First-principles data

We ran r²SCAN on C substituting for N (C_N) (next to 3 Hf and 3 Zr) in rhombohedral ordered Hf0.375Zr0.5Ti0.125N (space group R-3m, #166) (1-in-16 replacement) and found that its length of lattice vector a is 6.407 Å, its c lattice constant is 15.74 Å, its mean dopant-site bond length (CN = 6) is 2.255 Å and its relative variation of the volume per atom is 0.550 %.
When Se substituting for Te (Se_Te) in tetragonal Ca4BiTe2Br (space group I4/mmm, #139) (1-in-10 replacement) is calculated with r²SCAN, the length of lattice vector a is 6.317 Å, the c lattice constant is 12.81 Å, the mean dopant-site bond length (CN = 6) is 3.067 Å and the relative variation of the volume per atom is -1.100 %.
When B substituting for Ge (B_Ge) (site 1 of 6) in tetragonal tin germanide (SnGe11) (space group P-4m2, #115) (1-in-44 replacement) is calculated with r²SCAN, the length of lattice vector a is 4.033 Å, the c lattice constant is 17.20 Å, the mean dopant-site bond length (CN = 4) is 2.170 Å and the relative variation of the volume per atom is -2.041 %.
We ran HSE06 on zinc-blende AlAs (space group F-43m, #216) and found that its length of lattice vector a is 5.682 Å. As measured, it has a = 5.66 Å (298 K).
We ran PBEsol on MoMnGaC (space group P-3m1) and found that its length of lattice vector a is 2.949 Å and its c lattice constant is 12.67 Å.
We ran r²SCAN on tetragonal Ti2Ag3 intermetallic (space group P4/nmm, #129) and found that its length of lattice vector a is 3.338 Å, its c lattice constant is 15.18 Å, its crystal density is 8.239 g/cc, its ⟨d_NN⟩ is 2.798 Å and its minimum interatomic distance is 2.793 Å.
When Ca substituting for Mg in MgVO2 (space group I41/amd) (1 in 8) is calculated with r²SCAN, the length of lattice vector a is 6.084 Å, the c lattice constant is 8.532 Å, the mean dopant-site bond length (CN = 6) is 2.221 Å and the relative variation of the volume per atom is 2.799 %.
We ran r²SCAN on vanadium substituting for Ti in hexagonal titanium niobium germanide (Ti2Nb3Ge3) (space group P63/mcm, #193) (1-in-8 replacement) and found that its length of lattice vector a is 7.609 Å and its mean dopant-site bond length (CN = 8) is 2.603 Å.
We ran r²SCAN on CaIr2SiGe (space group P4/nmm) and found that its length of lattice vector a is 4.171 Å, its c lattice constant is 9.918 Å, its crystal density is 10.11 g/cc, its ⟨d_NN⟩ is 2.562 Å and its minimum interatomic distance is 2.371 Å.
When orthorhombic barium tin germanide (Ba5SnGe2) (space group Fmmm, #69) is calculated with r²SCAN, the length of lattice vector a is 12.35 Å, the lattice parameter b is 12.35 Å and the c lattice constant is 16.88 Å.
When Co substituting for Pt (Co_Pt) in tetragonal PtPdCuSn intermetallic (space group I-4m2, #119) (1-in-8 replacement) is calculated with r²SCAN, the length of lattice vector a is 4.056 Å, the c lattice constant is 7.415 Å, the mean dopant-site bond length (CN = 12) is 2.739 Å and the relative variation of the volume per atom is -1.111 %.
We ran HSE06 on F substituting for O (F_O) (next to 2 Nb and 1 V) in monoclinic vanadium niobium oxide (VNbO4) (space group P2/c, #13) (1-in-16 replacement) and found that its length of lattice vector a is 4.661 Å, its lattice parameter b is 5.639 Å, its c lattice constant is 5.030 Å, its mean dopant-site bond length (CN = 3) is 2.164 Å and its relative variation of the volume per atom is 1.854 %.
We ran r²SCAN on I substituting for Cl (3-fold site) in Na2Mn3Cl8 (space group R-3m) (1 in 16) and found that its length of lattice vector a is 7.481 Å, its c lattice constant is 19.63 Å, its mean dopant-site bond length (CN = 3) is 2.859 Å and its relative variation of the volume per atom is 2.217 %.
When tetragonal Co2Al intermetallic (space group I4/mcm, #140) is calculated with r²SCAN, the length of lattice vector a is 5.379 Å, the c lattice constant is 5.031 Å, the crystal density is 6.610 g/cc, the ⟨d_NN⟩ is 2.337 Å and the mean Al–neighbor distance (10 nearest neighbors) is 2.423 Å.
We ran r²SCAN on Pb substituting for Ga (Pb_Ga) (site 4 of 6) in a sheet of Ga3SeS2 (1-in-18 replacement) and found that its length of lattice vector a is 3.721 Å, its lattice parameter b is 19.08 Å, its thickness t measured between outermost atomic centres is 4.898 Å, its mean dopant-site bond length (CN = 4) is 2.721 Å and its relative change in area per atom is 1.912 %.
We ran r²SCAN on Cd substituting for Pd (Cd_Pd) in monoclinic Pd4Ag3Cu intermetallic (space group C2/m, #12) (1-in-16 replacement) and found that its length of lattice vector a is 5.616 Å, its lattice parameter b is 5.616 Å, its c lattice constant is 8.336 Å, its mean dopant-site bond length (CN = 12) is 2.821 Å and its relative variation of the volume per atom is 0.911 %.